Formula	Case	Functional	Remark	Ti 2p3/2 core-level binding energy relative to E$_{F}$ (calibrated against one experimental peak) [eV]
bare C54-TiSi2(001)	surface Ti atom (bonded to 8 Si, and to N of the adsorbate; 0.1 Å below the adsorbate-free surface's top heavy atom) beside reacted N2O (split into N2 (on Ti) and O (on Si and Ti)), coverage 0.64 per nm²	r²SCAN ΔSCF on r²SCAN+rVV10 geometries	its lab check passed, but had no case like this; the thin slab distorts; the surface is metastable, as it has a lower form; its calibration, in a metal, may not carry over; other products may be lower	453.61
O-terminated TiN(111) (1 ML of O on the sites of the next N layer, with H on one third of the O atoms)	surface Ti atom (bonded to 3 O, and to 2 F and Cl of the adsorbate; 1.2 Å above the adsorbate-free surface's top heavy atom) beside reacted ClF3 (split into Cl (on Ti), 2 × F (on Ti) and HF (with H from the slab, with no bond to the surface)), adsorbed at an areal density of 1.08/nm²	r²SCAN ΔSCF on r²SCAN+rVV10 geometries	its lab check passed, but had no case like this; an idealized termination; its calibration, in a metal, may not carry over; other products may be lower	456.76